DFT results

monoclinic zirconia, C-C pair (C(O)–C(O)), charge -1, spin 1/2, on the O site with 4 Zr at a mean 2.21 Å and the O site with 3 Zr at a mean 2.09 Å, about C1 symmetry, nucleus: Zr with 5 O at 2.04 to 2.51 Å and 2 C at 2.14 to 2.18 Å, 2.18 Å from the atom with the most spin
functional: DD-PBE0 on HSE06 geometries
remark: hardly checked against measurements for such a metal; this charge is never the stable one; much of the isotropic part may be the PAW potential's error; the isotropic part is numerically unsure by about 3 MHz; the orbital term is left out, and may be large; the isotropic part lacks core polarization
isotropic hyperfine parameter a for zirconium-91: 9.32 MHz

HfZrO4 (HZO) in Pc, monoclinic, Ga-Al pair (Ga(Hf)–Al(Zr)), polar orthorhombic phase, Hf and Zr in alternate (001) planes, charge -1, spin 1/2, about C1 symmetry, nucleus: Zr with 7 O at 2.01 to 2.42 Å, 2.42 Å from the atom with the most spin
functional: r²SCAN on HSE06 geometries
remark: this charge is never the stable one; the isotropic part is numerically unsure by about 3 MHz; the isotropic part lacks core polarization; in a test radical the isotropic part was over 25% off the all-electron value
isotropic hyperfine parameter a for zirconium-91: 7.10 MHz

wurtzite aluminum nitride in P63mc, hexagonal, Zr-Ti pair (Zr(Al)–Ti(Al)), charge -1, spin 1/2, about Cs symmetry, nucleus: Zr with 5 N at 2.09 to 2.59 Å, part of the defect and with the most spin
functional: PBEsol on HSE06 geometries
remark: hardly checked against measurements for such a metal; the ground state is unsure; much of the isotropic part may be the PAW potential's error; the isotropic part is numerically unsure by about 3 MHz; the orbital term is left out, and may be large; the isotropic part lacks core polarization
isotropic hyperfine parameter a for zirconium-91: 13.4 MHz

α-Al2O3 in R-3c, Si on Al's site next to Zr on Al's site, charge -1, spin 1/2, about C1 symmetry, nucleus: Zr with 6 O at 2.10 to 2.23 Å, part of the defect and with the most spin
functional: DD-PBE0 on HSE06 geometries
remark: hardly checked against measurements for such a metal; this charge is never the stable one; much of the isotropic part may be the PAW potential's error; the isotropic part is numerically unsure by about 3 MHz; the orbital term is left out, and may be large; the isotropic part lacks core polarization
isotropic hyperfine parameter a for zirconium-91: 135 MHz

zircon (ZrSiO4), F-Al pair (F(O)–Al(Si)), charge -1, spin 1/2, about Cs symmetry, nucleus: Zr with 7 O at 2.16 to 2.34 Å and 1 F at 2.25 Å, with the most spin
functional: r²SCAN on HSE06 geometries
remark: hardly checked against measurements for such a metal; much of the isotropic part may be the PAW potential's error; the isotropic part is numerically unsure by about 3 MHz; the orbital term is left out, and may be large; the isotropic part lacks core polarization; in a test radical the isotropic part was over 25% off the all-electron value
isotropic hyperfine parameter a for zirconium-91: 170 MHz

monoclinic hafnium oxide in P21/c, monoclinic, Zr-Al pair (Zr(Hf)–Al(Hf)), charge 0, spin 1/2, about C1 symmetry, nucleus: Zr with 7 O at 2.05 to 2.42 Å, part of the defect, 4.75 Å from the atom with the most spin
functional: DD-PBE0 on HSE06 geometries
remark: a lower, rearranged state exists; the isotropic part is numerically unsure by about 3 MHz; the isotropic part lacks core polarization
isotropic hyperfine parameter a for zirconium-91: 0.06 MHz

quartz (silica) in P3221, trigonal, F-Zr pair (F(i)–Zr(Si)), charge 0, spin 1/2, about C1 symmetry, nucleus: Zr with 4 O at 1.91 to 2.16 Å and 1 F at 2.07 Å, part of the defect, 2.16 Å from the atom with the most spin
functional: hybrid DFT (HSE06)
remark: the isotropic part is numerically unsure by about 3 MHz; the isotropic part lacks core polarization
isotropic hyperfine parameter a for zirconium-91: 15.2 MHz

cubic yttrium oxide in Ia-3, cubic, Zr-F pair (Zr(Y)–F(O)), charge +1, spin 1/2, on the Y site with 6 O at a mean 2.28 Å, about C1 symmetry, nucleus: Zr with 5 O at 2.06 to 2.25 Å, part of the defect and with the most spin
functional: PBEsol on HSE06 geometries
remark: hardly checked against measurements for such a metal; much of the isotropic part may be the PAW potential's error; the isotropic part is numerically unsure by about 3 MHz; the orbital term is left out, and may be large; the isotropic part lacks core polarization
isotropic hyperfine parameter a for zirconium-91: -199 MHz